Computed values

| formula | space group | case | method | remark | result | lab value |
|---|---|---|---|---|---|---|
| sodium lanthanum cadmium phosphide (NaLaCd4P4) | P2/m | (100) surface, 14.0 Å thick | LDA | - | valence band maximum below the vacuum level 4.5 eV | - |
| lutetium cadmium sulfide (Lu2CdS4) | I41/amd | Ti_Lu defect, 1 of 8 replaced | PBEsol | - | lattice constant a 7.695 angstrom; length of lattice vector c 10.86 angstrom; ⟨d⟩ from the doped site to its 6 NNs 2.492 angstrom; volume change per atom -2.153 % | - |
| R-Nb2O5 | C2/m | (100) surface, 12.9 Å film | HSE06@PBE | - | electron affinity (EA) 3.6 eV | Nb2O5 (phase not stated): electron affinity = 4.33 eV |
| tantalum vanadium carbide (Ta2VC3) | Immm | (100) surface, 9.2 Å thick | PBEsol | - | work function 4.2 eV | - |
| (010) intermetallic TiMo4 surface | Fmmm | 9.0 Å thick | EAM (force field) | - | surface energy γ 2.0 J/m² | - |
| InGa5P3As3 | P31m | - | PBE | - | atomic volume 23 A^3/atom | - |
| NbMoS2Se2 | P-6m2 | Sb_Nb defect, 1 of 4 replaced | PBE+D3(BJ) | - | substitutional energy 4.3 eV | - |
| zirconium oxide (Zr3O) | P6322 | vanadium-for-zirconium substitution, 1 of 18 replaced | PBEsol | - | lattice constant a 5.551 angstrom; length of lattice vector c 5.128 angstrom; ⟨d⟩ from the doped site to its 2 NNs 2.095 angstrom; volume change per atom -1.987 % | - |
| VMo3 | Cmmm | - | PET-OMAD-S (machine-learned potential) | - | B0 239 GPa | - |
| GeSi5N8 | Pm | V_N^× defect (site 8 of 8), simulation box of 28 atoms | mBJ | doubtful: the moment doesn't fit the electron count, so bands are partly filled on this k-mesh | total magnetization of the cell 0.504 μ_B; largest on-site spin moment 0.100 μ_B | - |
| orthorhombic NiGe | Pnma | (010) surface, 3.5 Å film | PBE | - | work function 4.8 eV | - |
| intermetallic Ru2RhAl3 | P-3m1 | - | PBEsol | doubtful | DOS within ~0.4 eV of EF 0.522 states/eV per atom | - |
| GaN | P63mc | neutral N vacancy, under +4.5% of biaxial strain in the (0001) plane, 36-atom cell, N-rich | PBE | - | formation energy 3.3 eV | - |
| iron cobalt silicide (FeCoSi4) | R-3m | Ga_Fe defect, 1 of 4 replaced | r²SCAN | doubtful: it includes the strain energy of another functional's geometry | substitutional energy 0.9 eV | - |
| fluorite cerium dioxide | - | N_O defect, 1 of 16 replaced | PBEsol | - | lattice constant a 5.406 angstrom; ⟨d⟩ from the doped site to its 4 NNs 2.348 angstrom; volume change per atom 0.444 % | - |
| WNbS2Se2 | P3m1 | Se_S^× defect (next to 3 Nb), 24-atom host supercell, chemical potentials taken from the elemental phases | LDA | doubtful: it includes the strain energy of another functional's geometry | formation energy 0.8 eV | - |
| Ni2Cu3 | R-3m | (10-11) surface, 4.3 Å film | r²SCAN | doubtful: it includes the strain energy of another functional's geometry | surface energy γ 2.2 J/m² | - |
| gallium indium oxide (GaInO3) | R3c | (11-20) surface, 5.3 Å thick | HSE06@PBE | - | calculated bandgap 2.8 eV | bulk GaInO3 (β-Ga2O3 type, C2/m): band gap = 3.3 eV (approximate) |
| In4SbAs3 | P-43m | - | PET-OMAD-S (machine-learned potential) | - | highest Γ-point phonon frequency of the simulation cell 203.7 cm^-1; energy relative to the composition-weighted average of InSb and InAs in their F-43m forms 14.29 meV per atom | - |
| CrSi2 | I4/mmm | Ta substituting for Cr, 1 in 9 | PBEsol | - | DOS within ~0.4 eV of EF 0.233 states/eV per atom | - |
| (001) β-gallium(III) oxide surface | - | 11.4 Å thick | MACE-MPA-0+D3(BJ) (machine-learned potential) | - | surface energy γ 1.2 J/m² | - |
| intermetallic ZnAgZr4 | Cmmm | - | PET-OMAD-S (machine-learned potential) | - | atomic volume 20 A^3/atom | - |
| (100) magnesium metasilicate surface | C2/m | 20.8 Å thick | PBE+D3(BJ) | doubtful: it includes the strain energy of another functional's geometry | surface energy γ 1.4 J/m² | - |
| GaAlBAs3 | C2221 | Hg_B defect, 1 of 4 replaced | PBE | - | substitutional energy 0.8 eV | - |
| (11-20) SnGe2S3 surface | P3m1 | 5.8 Å thick | LDA | - | electron affinity (EA) 4.4 eV | - |
| (001) cesium monosilicide surface | Cmcm | 7.8 Å thick | AM05 | - | valence band maximum below the vacuum level 2.2 eV | - |
| BeSiP2 | - | (11-20)-oriented slab, ~11 Å thick, indexed on the ordered crystal's axes, outermost P replaced by As | HSE03 | - | calculated bandgap 0.7 eV | - |
| Hf2ZrW3N6 | P3 | - | PBE | - | calculated bandgap 0.0 eV | - |
| titanium niobium boride (TiNbB2) | Amm2 | - | MACE-MPA-0 (machine-learned potential) | - | formation energy -0.8 eV per atom | - |
| W2Mo3S3Se7 | Cm | freestanding sheet, thickness 1 layer | r2SCANh | doubtful | electron affinity (EA) 3.8 eV | - |
| Ti4C3N | Pm-3m | Cl substituting for C, 1 in 12 | vdW-DF | doubtful: it includes the strain energy of another functional's geometry | substitutional energy 1.2 eV | - |
| (0001) α-titanium surface | P63/mmc | 15.8 Å thick | PBE | doubtful: it includes the strain energy of another functional's geometry | surface energy γ 2.0 J/m² | Ti (P63/mmc): mean surface energy = 1.7 J/m² |